## hafnium zinc germanide HfZnGe (space group #129)
r2SCAN results
minimum zinc–germanium bond distance d$_{min}$: 2.65 angstrom
minimum hafnium–germanium bond distance d$_{min}$: 2.71 angstrom

## intermetallic Zr$_3$Au$_5$ (space group #123)
r2SCAN results
occupation n_4d per Zr atom: 3.1
zirconium 4d band centre (filled states only, Fermi level at zero): -2.72 eV
occupation n_5d per Au atom: 9.5
gold 5d band centre (filled states only, Fermi level at zero): -5.32 eV

## samarium dysprosium yttrium nitride Sm$_2$DyYN$_4$ (space group #10)
r²SCAN shifted to the HSE06 gap results
RI (long-wavelength limit): 3.25
optical permittivity ε$_{opt}$: 10.5
refractive index at a wavelength of 589 nm: 2.83
long-wavelength birefringence: 0.017
589 nm birefringence: 0.012
optical absorption edge at 1 μm⁻¹ (direct transitions only): 1.01 eV

## cesium lanthanum tin bromide CsLaSn$_2$Br$_8$ (space group #2)
r²SCAN+rVV10 results
occupation n_5p per Cs atom: 6.0
VBM-referenced center of mass of the occupied Cs 5p partial DOS: -7.10 eV
occupation n_5d per La atom: 1.6
occupation n_4f per La atom: 0.2
VBM-referenced center of mass of the occupied La 4f partial DOS: -1.34 eV
occupation n_5s per Sn atom: 1.9

## Cs2CuAuBr2Cl4 (space group I4/mmm)
r²SCAN+rVV10 results
occupation n_5p per Cs atom: 6.0
VBM-referenced center of mass of the occupied Cs 5p partial DOS: -7.25 eV
occupation n_3d per Cu atom: 9.6
VBM-referenced center of mass of the occupied Cu 3d partial DOS: -1.50 eV
occupation n_5d per Au atom: 9.2
VBM-referenced center of mass of the occupied Au 5d partial DOS: -4.18 eV

## K2TlGa3I6 (space group C2/m)
r²SCAN+rVV10 results
ΔH$_f$: -0.80 eV/atom

## Ba(AsF$_3$)(AsF$_6$)$_2$ (space group #19)
r2SCAN results
occupation n_2p per F atom: 5.6
VBM-referenced center of mass of the occupied F 2p partial DOS: -2.56 eV

## intermetallic YbGa$_2$Al$_2$ (space group #139)
r2SCAN results
bulk modulus K: 71 GPa

## intermetallic VFeRh$_2$ (space group #123)
r2SCAN results
reflectance at 450 nm: 68 %
reflectance at 550 nm: 67 %
reflectance at 633 nm: 65 %
reflectance at 650 nm: 64 %

## palladium gold fluoride PdAu$_2$F$_8$ (space group #14)
r2SCAN results
average QTAIM atomic volume of Pd: 14.6 Å^3
average QTAIM atomic volume of Au: 17.2 Å^3
average QTAIM atomic volume of F: 13.6 Å^3

## intermetallic BaEuAu$_2$ (space group #31)
r2SCAN results
density of states at the Fermi energy: 0.66 per eV per atom

## lanthanum cobalt tin carbide La$_2$Co$_2$SnC (space group #71)
r2SCAN results
abs(m$_{spin}$) on Co (SOC): 0.84 Bohr magnetons

## manganese palladium telluride MnPdTe$_2$ (space group #160)
r²SCAN+rVV10 results
real part ε$_1$ of the complex permittivity for 633 nm light: 0.31
Im(ε) at 633 nm: 8.2

## lanthanum indium nitride La$_6$In$_2$N (space group #225)
r2SCAN results
minimum lanthanum–nitrogen bond distance d$_{min}$: 2.51 angstrom
minimum lanthanum–indium bond distance d$_{min}$: 3.64 angstrom

## intermetallic Zr$_4$ZnSn (space group #124), 119Sn Mössbauer effect
r2SCAN results
δ$_{IS}$ (Sn, rel. to CaSnO$_3$ or SnO$_2$): 1.74 mm/s
Sn quadrupole splitting: -1.56 mm/s
V$_{zz}$ at the Sn nucleus: 18.8 ×10²¹ V/m²
tin electric field gradient (EFG) asymmetry parameter: 0.00

## NbHPo$_2$ (space group #160)
r²SCAN+rVV10 results
DOS effective mass m$_d$* of the conduction band: 1.6 mₑ
effective density of states in the conduction band at 300 K: 5.2e+19 cm⁻³
energy separation to the next conduction band: 1.00 eV
hole effective mass m$_h$*: 0.40 mₑ
valence band DOS mass: 1.3 mₑ
effective density of states in the valence band at 300 K: 3.6e+19 cm⁻³

## potassium cerium terbium telluride K$_2$CeTbTe$_4$ (space group #10)
r²SCAN+rVV10 results
Ce spin moment magnitude (with SOC, without Tb 4f moments): 1.03 Bohr magnetons

## Sr3Zn3In (space group Cmcm)
r2SCAN results
CIELAB lightness: 83
CIELAB red-green coordinate a*: 2
colour coordinate b*: 4
chroma C*: 5

## Pd$_5$SbAs (space group #123)
r2SCAN results
occupation n_4d per Pd atom: 9.3
palladium 4d band centre (filled states only, Fermi level at zero): -3.28 eV
occupation n_5s per Sb atom: 1.6
antimony 5s band centre (filled states only, Fermi level at zero): -10.15 eV
occupation n_5p per Sb atom: 3.3
antimony 5p band centre (filled states only, Fermi level at zero): -4.56 eV

## SrAu4 (space group I4/mmm)
r2SCAN results
real part ε$_1$ of the complex permittivity for 633 nm light: -2.3
Im(ε) at 633 nm: 16

## Cs2Rb3NaCl6 (space group C2/m)
r²SCAN+rVV10 shifted to the HSE06 gap results
optical absorption edge at 1 μm⁻¹ (direct transitions only): 6.19 eV
calculated energy difference ΔE (absorption onset minus band gap): 0.05 eV
optical absorption edge at 10 μm⁻¹ (direct transitions only): 6.98 eV
α$_{direct}$ at λ = 589 nm: 0.00 per μm
theoretical maximum power conversion efficiency of a 0.5 μm thick solar cell from direct absorption: 0.0 %

## intermetallic TaNi$_2$Zn (space group #123)
r2SCAN results
bare intraband plasma frequency ħω_p: 5.50 eV
minimum principal-axis bare plasma energy ħω_p,min: 4.71 eV
lowest plasmon frequency: 15.78 eV
plasmonic figure of merit −ε′/ε″ at 633 nm: 0.32
solar absorptance of an opaque sample: 37 %
luminous transmittance T$_{lum}$ for a 10 nm thin film: 27 %

## rhodium zinc gallium silicide Rh$_4$Zn$_2$GaSi (space group #123)
r2SCAN results
maximum ρλ over the transport axes: 20.8 ×10⁻¹⁶ Ω m²

## TaV4Ru5 (space group P4/mmm)
r²SCAN + SOC results
MAE/V: 0.060 MJ/m³
magnetic anisotropy energy (MAE): 0.026 meV per magnetic atom
μ₀M_spin: 0.13 T